Compound  System  Theory  Remark  Permeation energy barrier ΔE_perm (top of the easiest pathway through the glass, with the free gas as zero) [eV]
a-GeSe₂  one NH3 molecule, single-cell bottleneck, center-to-nearest-atom distance 2 Å in the pristine glass, closest approach 2.40 Å between H and Se  PBE0-D3(BJ) on r2SCAN+rVV10 geometries  not checked against measurements; a learned potential made the glass; a lower path may be missing; the top is approximate, as no saddle converged  0.25